Computed values

Calculations on Pb2SeTe in R-3m with GGA-PBE (remark: doubtful: it includes the strain energy of another functional's geometry) yield a ΔHf of -0.46 eV atom⁻¹.
Calculations on ZrIrNi2Si4 in Pm with SCAN (remark: doubtful: it includes the strain energy of another functional's geometry) yield a ΔHf of -0.57 eV atom⁻¹.
With BLYP, we obtain for HfTi4N5 in I4/m (remark: doubtful: it includes the strain energy of another functional's geometry) a ΔHf of -1.63 eV atom⁻¹.
Calculations on AgCuPdSn in Pmn2_1 with PET-MAD-S 1.6 (machine-learned potential) yield a ΔHf of -0.12 eV atom⁻¹.
With SCAN, we obtain for Si5C2Ge2Sn in R3m (remark: doubtful: it includes the strain energy of another functional's geometry) a ΔHf of 0.49 eV atom⁻¹.
Calculations on Na2CoGaO4 in C2/m with vdW-DF-cx (remark: doubtful: it includes the strain energy of another functional's geometry) yield a ΔHf of -1.74 eV atom⁻¹.
Calculations on a 2D sheet of LiOH in P4/nmm (1 layer thick) with r2SCAN+D4 (remark: doubtful: it includes the strain energy of another functional's geometry) yield a ΔHf of -1.66 eV atom⁻¹.
Calculations on a 2D sheet of Bi3SbO2S4 with GGA-PBEsol yield a ΔHf of -0.60 eV atom⁻¹.